Crystal	Space group	Functional	Result
AgAuZn<sub>6</sub>	R-3	r2SCAN	unscreened Drude plasma frequency ħω_p 7.25 eV; lowest plasmon frequency 11.44 eV; localized surface plasmon resonance quality factor −ε<sub>1</sub>/ε<sub>2</sub> at 633 nm 0.38; total solar absorptance of an opaque surface 27 %; T<sub>lum</sub> (film thickness 10 nm) 14 %; hyperbolic spectral bandwidth Δ(ħω) 0.00 eV
YNi4Sn2	I4/mcm	r2SCAN	unscreened Drude plasma frequency ħω_p 3.71 eV; smallest principal Drude plasma energy ħω_p 3.25 eV; lowest plasmon frequency 13.97 eV; localized surface plasmon resonance quality factor −ε<sub>1</sub>/ε<sub>2</sub> at 633 nm 0.05; total solar absorptance of an opaque surface 46 %; T<sub>lum</sub> (film thickness 10 nm) 32 %
Li<sub>2</sub>AuSn<sub>2</sub>	I4<sub>1</sub>/amd	r2SCAN	unscreened Drude plasma frequency ħω_p 4.72 eV; smallest principal Drude plasma energy ħω_p 4.14 eV; lowest plasmon frequency 12.26 eV; total solar absorptance of an opaque surface 45 %; T<sub>lum</sub> (film thickness 10 nm) 45 %; hyperbolic spectral bandwidth Δ(ħω) 0.00 eV
HfIr<sub>2</sub>Au	P4/mmm	r2SCAN	unscreened Drude plasma frequency ħω_p 4.37 eV; smallest principal Drude plasma energy ħω_p 3.96 eV; lowest plasmon frequency 13.68 eV; total solar absorptance of an opaque surface 45 %; T<sub>lum</sub> (film thickness 10 nm) 18 %; hyperbolic spectral bandwidth Δ(ħω) 0.00 eV
RhBi3	Pnma	r2SCAN+rVV10	unscreened Drude plasma frequency ħω_p 3.43 eV; smallest principal Drude plasma energy ħω_p 2.80 eV; lowest plasmon frequency 16.32 eV; total solar absorptance of an opaque surface 41 %; T<sub>lum</sub> (film thickness 10 nm) 17 %; hyperbolic spectral bandwidth Δ(ħω) 0.00 eV
USn3	Pm-3m	r2SCAN	unscreened Drude plasma frequency ħω_p 5.66 eV; localized surface plasmon resonance quality factor −ε<sub>1</sub>/ε<sub>2</sub> at 633 nm 0.43; total solar absorptance of an opaque surface 30 %; T<sub>lum</sub> (film thickness 10 nm) 17 %; mean imaginary part of the interband dielectric function from 800 to 2500 nm 48
CoRhTe<sub>6</sub>	R-3	r2SCAN	unscreened Drude plasma frequency ħω_p 3.33 eV; smallest principal Drude plasma energy ħω_p 2.99 eV; lowest plasmon frequency 18.27 eV; localized surface plasmon resonance quality factor −ε<sub>1</sub>/ε<sub>2</sub> at 633 nm 0.02; total solar absorptance of an opaque surface 38 %; T<sub>lum</sub> (film thickness 10 nm) 15 %
CaLa<sub>2</sub>YIr	P4/mmm	r2SCAN	unscreened Drude plasma frequency ħω_p 2.97 eV; smallest principal Drude plasma energy ħω_p 2.86 eV; lowest plasmon frequency 10.57 eV; localized surface plasmon resonance quality factor −ε<sub>1</sub>/ε<sub>2</sub> at 633 nm 0.09; total solar absorptance of an opaque surface 44 %; T<sub>lum</sub> (film thickness 10 nm) 32 %
Mg<sub>2</sub>PdGa<sub>6</sub>	C2/m	r2SCAN	unscreened Drude plasma frequency ħω_p 6.55 eV; smallest principal Drude plasma energy ħω_p 5.80 eV; lowest plasmon frequency 14.30 eV; localized surface plasmon resonance quality factor −ε<sub>1</sub>/ε<sub>2</sub> at 633 nm 0.62; total solar absorptance of an opaque surface 25 %; T<sub>lum</sub> (film thickness 10 nm) 14 %
LaMg<sub>7</sub>Ni<sub>5</sub>	Imm2	r2SCAN	unscreened Drude plasma frequency ħω_p 2.99 eV; smallest principal Drude plasma energy ħω_p 2.19 eV; lowest plasmon frequency 11.89 eV; localized surface plasmon resonance quality factor −ε<sub>1</sub>/ε<sub>2</sub> at 633 nm 0.40; total solar absorptance of an opaque surface 35 %; T<sub>lum</sub> (film thickness 10 nm) 28 %
PtAu<sub>3</sub>	R-3m	r2SCAN	unscreened Drude plasma frequency ħω_p 7.27 eV; smallest principal Drude plasma energy ħω_p 6.76 eV; localized surface plasmon resonance quality factor −ε<sub>1</sub>/ε<sub>2</sub> at 633 nm 0.65; total solar absorptance of an opaque surface 28 %; T<sub>lum</sub> (film thickness 10 nm) 31 %; mean imaginary part of the interband dielectric function from 800 to 2500 nm 28
Hf<sub>2</sub>PtZn	P4/mmm	r2SCAN	unscreened Drude plasma frequency ħω_p 4.75 eV; smallest principal Drude plasma energy ħω_p 4.39 eV; lowest plasmon frequency 14.16 eV; localized surface plasmon resonance quality factor −ε<sub>1</sub>/ε<sub>2</sub> at 633 nm 0.16; total solar absorptance of an opaque surface 42 %; T<sub>lum</sub> (film thickness 10 nm) 26 %
SrPt5Si2	Immm	r2SCAN	unscreened Drude plasma frequency ħω_p 4.21 eV; smallest principal Drude plasma energy ħω_p 3.23 eV; localized surface plasmon resonance quality factor −ε<sub>1</sub>/ε<sub>2</sub> at 633 nm 0.16; total solar absorptance of an opaque surface 42 %; T<sub>lum</sub> (film thickness 10 nm) 26 %; mean imaginary part of the interband dielectric function from 800 to 2500 nm 34
Ti5Nb2Rh	Fmm2	r2SCAN	unscreened Drude plasma frequency ħω_p 4.50 eV; smallest principal Drude plasma energy ħω_p 4.23 eV; lowest plasmon frequency 10.08 eV; localized surface plasmon resonance quality factor −ε<sub>1</sub>/ε<sub>2</sub> at 633 nm 0.06; total solar absorptance of an opaque surface 35 %; T<sub>lum</sub> (film thickness 10 nm) 18 %
Dy<sub>5</sub>Mg<sub>24</sub>	I-43m	r2SCAN	unscreened Drude plasma frequency ħω_p 2.71 eV; lowest plasmon frequency 11.28 eV; localized surface plasmon resonance quality factor −ε<sub>1</sub>/ε<sub>2</sub> at 633 nm 1.0; total solar absorptance of an opaque surface 27 %; T<sub>lum</sub> (film thickness 10 nm) 26 %; mean imaginary part of the interband dielectric function from 800 to 2500 nm 56
cubic LaMnO<sub>3</sub>	-	r2SCAN+U	unscreened Drude plasma frequency ħω_p 3.40 eV; lowest plasmon frequency 12.26 eV; total solar absorptance of an opaque surface 70 %; T<sub>lum</sub> (film thickness 10 nm) 82 %; mean imaginary part of the interband dielectric function from 800 to 2500 nm 3.3
Ti<sub>4</sub>CrTc<sub>5</sub>	P4/mmm	r2SCAN	unscreened Drude plasma frequency ħω_p 5.68 eV; smallest principal Drude plasma energy ħω_p 4.45 eV; lowest plasmon frequency 11.11 eV; total solar absorptance of an opaque surface 36 %; T<sub>lum</sub> (film thickness 10 nm) 17 %; hyperbolic spectral bandwidth Δ(ħω) 0.00 eV
Sc<sub>6</sub>BiSb<sub>2</sub>Te<sub>3</sub>	C2/m	r2SCAN+rVV10	unscreened Drude plasma frequency ħω_p 3.72 eV; smallest principal Drude plasma energy ħω_p 3.35 eV; lowest plasmon frequency 16.08 eV; total solar absorptance of an opaque surface 60 %; T<sub>lum</sub> (film thickness 10 nm) 41 %; hyperbolic spectral bandwidth Δ(ħω) 0.00 eV
Ti<sub>5</sub>TaOs<sub>4</sub>	P4/mmm	r2SCAN	unscreened Drude plasma frequency ħω_p 3.99 eV; smallest principal Drude plasma energy ħω_p 2.88 eV; lowest plasmon frequency 12.39 eV; total solar absorptance of an opaque surface 45 %; T<sub>lum</sub> (film thickness 10 nm) 13 %; hyperbolic spectral bandwidth Δ(ħω) 0.00 eV
Sr<sub>3</sub>InO	C2/c	r2SCAN+rVV10	unscreened Drude plasma frequency ħω_p 2.49 eV; smallest principal Drude plasma energy ħω_p 0.80 eV; lowest plasmon frequency 7.59 eV; localized surface plasmon resonance quality factor −ε<sub>1</sub>/ε<sub>2</sub> at 633 nm 0.29; total solar absorptance of an opaque surface 51 %; T<sub>lum</sub> (film thickness 10 nm) 55 %
Y<sub>3</sub>Pt<sub>2</sub>Si<sub>3</sub>	Cmcm	r2SCAN	unscreened Drude plasma frequency ħω_p 2.76 eV; smallest principal Drude plasma energy ħω_p 2.00 eV; lowest plasmon frequency 15.84 eV; total solar absorptance of an opaque surface 51 %; T<sub>lum</sub> (film thickness 10 nm) 31 %; hyperbolic spectral bandwidth Δ(ħω) 0.00 eV
Ca2Au7Zn	P-4m2	r2SCAN	unscreened Drude plasma frequency ħω_p 4.89 eV; smallest principal Drude plasma energy ħω_p 4.64 eV; lowest plasmon frequency 9.99 eV; localized surface plasmon resonance quality factor −ε<sub>1</sub>/ε<sub>2</sub> at 633 nm 0.77; total solar absorptance of an opaque surface 34 %; T<sub>lum</sub> (film thickness 10 nm) 42 %
NdZn	Pm-3m	r2SCAN	unscreened Drude plasma frequency ħω_p 4.28 eV; lowest plasmon frequency 12.18 eV; localized surface plasmon resonance quality factor −ε<sub>1</sub>/ε<sub>2</sub> at 633 nm 0.11; total solar absorptance of an opaque surface 42 %; T<sub>lum</sub> (film thickness 10 nm) 23 %; mean imaginary part of the interband dielectric function from 800 to 2500 nm 26
Ba2Mg5Ag4	Fmmm	r2SCAN	unscreened Drude plasma frequency ħω_p 3.74 eV; smallest principal Drude plasma energy ħω_p 3.49 eV; lowest plasmon frequency 8.45 eV; localized surface plasmon resonance quality factor −ε<sub>1</sub>/ε<sub>2</sub> at 633 nm 1.0; total solar absorptance of an opaque surface 28 %; T<sub>lum</sub> (film thickness 10 nm) 37 %